Calculated properties

Compound	Case	Theory	Remark	Thermochemical threshold at 0 K [eV]
dipolar dissociation (DD) channel e⁻ + NFCl → Cl⁻ + [NF]⁺ + e⁻ (gas phase)	-	B2GP-PLYP-D3(BJ)//ωB97X-D3(BJ)	not checked against measurements	10.65
the gas-phase dissociative electron attachment e⁻ + Si(O)H2 → Si(O)H + H⁻	-	CCSD(T)//ωB97X-D3(BJ)	not checked against measurements	2.80
dipolar dissociation (DD) channel e⁻ + MoO₂Cl(OH) → Cl⁻ + [MoO₂(OH)]⁺ + e⁻ (gas phase)	-	CCSD(T)//ωB97X-D3(BJ)	not checked against measurements; some of this molecule's thresholds have a large triples correction	9.65
I-loss channel forming CFClBr⁻ in DEA to gaseous CFClBrI	-	CCSD(T)//ωB97X-D3(BJ)	not checked against measurements	-0.39
gas-phase dissociative electron attachment e⁻ + BMe(NMe2)2 → BMe(NMe2)⁻ + NMe2	-	PBE0-D3(BJ)//ωB97X-D3(BJ)	not checked against measurements	4.70
gas-phase DEA reaction MoOF + e⁻ → MoF + O⁻	-	CCSD(T)//ωB97X-D3(BJ)	not checked against measurements; some of this molecule's thresholds have a large triples correction	5.23
H-loss channel forming (CH₃)₂CHNHCH(CH₂)CH₃⁻ in DEA to gaseous HNiPr₂	parent molecule: diisopropylamine	PBE0-D3(BJ)//ωB97X-D3(BJ)	not checked against measurements	3.95
gas-phase dissociative electron attachment e⁻ + AlH2(NEtMe) → AlH2⁻ + NEtMe	-	B2GP-PLYP-D3(BJ)//ωB97X-D3(BJ)	not checked against measurements	3.11